Task: estimate the r2SCAN result for Cu₂Te₃ (#71).
Answer: ΔHf 0.07 eV/atom

Task: estimate the r2SCAN+rVV10 result for K₂HgS₂ (#57).
Answer: cell volume per atom 29.7 Å^3/atom